Calculated properties

Compound  Symmetry  Case  Functional  Surface formation energy with respect to the bulk and H2 molecules [J m-2]
(11-20)-oriented wurtzite SiGe surface  -  d_slab = 9.9 Å, hydrogen termination  PBE  0.229
(11-20)-oriented wurtzite SiC surface  -  d_slab = 12.3 Å, hydrogen termination  PBEsol  0.015
(001)-oriented diamond-cubic Ge surface  Fd-3m, No. 227  d_slab = 7.1 Å, hydrogen termination  LDA  0.264
(11-20)-oriented 2H-Si surface  -  d_slab = 7.7 Å, hydrogen termination  MACE-MPA-0 (machine-learned potential)  0.034